[harmonic transition-state theory on rev-vdW-DF2] bond scission Si3H8* → SiH3SiH2SiH2* + H* on Ru/Si-terminated CsCl-structure RuSi(110) bearing 3.1 coadsorbed PF3 per nm², lateral cell area: 0.97 nm² (remark: this method missed its lab check on clean surfaces' barriers): log₁₀ of the reaction probability per gas-surface collision at 300 °C, without blocking by the layer = 0.0
[optB88-vdW//rev-vdW-DF2] dissociation of adsorbed SiH4 into adsorbed SiH3 and H on Cl-precovered Rh(211) (5.6 Cl atoms per nm²), lateral cell area: 1.07 nm² (remark: the same calculation in rev-vdW-DF2 missed its lab check on clean surfaces' barriers; an adsorbed state may be short-lived; only a state on top of the layer, and a chemisorbed one may have been missed; it may split as it lands; no saddle, as the path falls straight to the products; the top lies below the separated reactants or products): top of the proposed energy profile, referenced to the adsorbed reactant = -0.03 eV
[optB86b-vdW on r2SCAN geometries] divanadium nitride in P-31m, Pd incorporated on the N sublattice (Pd_N), most favorable crystallographically distinct site, rich conditions limited only by the pure elements or spontaneous vacancies, no other intermetallics or compounds included (remark: not checked against measurements): heat of solution of bulk palladium at the V-rich limit = 3.68 eV, heat of solution of bulk palladium at the N-rich limit = 6.97 eV
[HSE06] Aurivillius-phase SrBi2Ta2O9 in Cmc21, In on Ta's site (remark: a further charge may be stable): highest stable charge state = 0.00 e, lower end of the stable charge-state range = -2 e
[r2SCAN+rVV10 on rev-vdW-DF2 geometries] bare Pt(111), ordered monolayer of the thiol C7H8S (R-SH → RS* + ½ H2, R = benzyl), 5 molecules per nm², 2 per cell (remark: this kind of calculation missed its lab check; such changes were mostly too negative): ΔWF upon coating = -2.23 eV
[PBEsol] bare W(110), band of the symmetric W-O stretch of O bonded to C and two W (one mode per cell) at the reacting site after the step Ru(dmbd)(CO)3 → Ru(dmbd)(CO)2* + CO* (dmbd = 2,3-dimethylbutadiene), 1.1 nm² cell (remark: the product may have lower forms): average interatomic distance in the bonds that stretch = 2.146 angstrom
[HSE06] wurtzite AlN in P63mc, Si on Al's site next to a vacancy of Al, net spin 3 μB at charge +1 and 2 μB at charge 0 (remark: the spin is unsure; such values missed their lab check): E_rel (q = +1, from the q = 0 geometry) = 0.63 eV, mean number of phonons emitted (Huang–Rhys factor) on relaxing in charge state +1 from the charge 0 geometry = 9.0, effective mode energy in charge state +1, one-dimensional +1/0 configuration coordinate = 60 meV, E_rel (q = 0, from the q = +1 geometry) = 0.52 eV, mean number of phonons emitted (Huang–Rhys factor) on relaxing in charge state 0 from the charge +1 geometry = 7.4, effective mode energy in charge state 0, one-dimensional +1/0 configuration coordinate = 58 meV
[rev-vdW-DF2 on r2SCAN+rVV10 geometries] Si28B6P4O75 glass (a borophosphosilicate with Si, B and P in the atomic proportions 14:3:2), reaction B-O + HBr → B-Br + H-O of one molecule with one B-O bond, attack on the B of one BO3 unit, at a 1.35 Å bond selected for a low-lying product, leaving O shared by 1 B and 1 Si at an angle of 134° (remark: not checked against measurements; the glass is a bond-switching model): energy of the unreacted molecule adjacent to the bond vs. the isolated molecule and guest-free glass = 0.28 eV
[RPBE//rev-vdW-DF2] decomposition of AlH(CH3)2* to Al(CH3)2* + H* over Al/Ni-terminated NiAl(110) in the presence of coadsorbed CH3 (5.3 nm⁻²), lateral cell area: 0.94 nm²: activation energy from the adsorbed reactant = 0.25 eV, reverse reaction barrier with respect to separately adsorbed products = 0.33 eV, apparent activation barrier, referenced to the gas-phase reactant = -0.66 eV, ETS(covered) − ETS(clean), both relative to the gas phase = 0.35 eV
[RPBE] F at the (20-21)[1-210] symmetric tilt grain boundary in hcp Ru, one solute atom per 0.72 nm² (remark: the same calculation in r2SCAN missed its lab check): segregation energy at the most stable site, relative to a substitutional site in bulk Ru (negative = favorable segregation) = -1.53 eV
[r2SCAN+rVV10] bare Nb(110), reaction NH3 → NH2* + H* (dissociative adsorption), 1.23 nm² cell: ΔE_ZPE of the intrinsic activation barrier (adsorbed state → TS) = -0.21 eV, zero-point vibrational energy (ZPVE) correction to the TS energy, relative to the separated reactants = -0.13 eV, zero-point correction to E_ads before reaction = 0.09 eV, zero-point energy correction to the reaction energy from the separated reactants to the product = -0.11 eV
[rev-vdW-DF2//r2SCAN+rVV10] bare GaAs(111)B-(2×2), reaction H2S(g) → SH* + H* (dissociative adsorption) at two atoms of one trimer (bare As and bare As), lateral cell area of 1.66 nm² (remark: not checked against measurements; other bonds change too): E_rxn (product vs. separated reactants) = 1.19 eV
[r2SCAN+rVV10//rev-vdW-DF2] CH3CH(CH3)NC(C)NCH(CH3)CH3(a) → CH3CH(CH3)NCC(a) + CH3CH(CH3)N(a), CoSi2(110), Co/Si termination (remark: not checked against measurements): reaction energy at infinite separation of the adsorbed species = 0.14 eV
[TASK on r2SCAN+rVV10 geometries] 2H-WSe2 (space group P63/mmc) with Si replacing 2.08% of the Se atoms (6.7×10²⁰ cm⁻³), layered bulk, neutral dopants in a periodic supercell, undoped r2SCAN+rVV10 lattice parameters, without SOC (remark: not checked against measurements; other states lie between the host-like edges): computed doped-minus-undoped band gap difference using the host-like band edges = 0.082 eV
[r2SCAN] amorphous gallium zinc oxide with an atomic Ga:Zn ratio of 2:1, O atom (bonded to 2 Ga and 1 Zn; 3.89 Å from the defect) at interstitial H (charge -1; as H on metal; nearest metals Ga at 1.6 Å, Zn at 1.8 Å, Ga at 2.9 Å, Ga at 3.2 Å and Zn at 3.2 Å) (remark: not checked against measurements; a learned potential made the glass; usually not the lowest form at this charge; without the cell's charged background, about 0.2 eV higher per unit of positive charge; with the core hole its sign may differ): O 1s BE shift (initial state only) vs. mean O BE of the defect-free film = -0.31 eV, defect-induced initial-state shift in the O 1s binding energy of the same atom = -0.28 eV
[G0W0 from r2SCAN + r2SCAN relaxation energies] ordered In0.25Al0.75P in P-43m, Pt incorporated on the In sublattice (Pt_In), ordered alloy (remark: spin-orbit coupling matters here, and is left out; less sure for a partly filled d or f shell; a charge may not be stable; the host's gap may be too narrow; a doubtful quasiparticle; not converged with the cell's size; not checked against measurements): trap level Et − Ev (2+/+) = 0.28 eV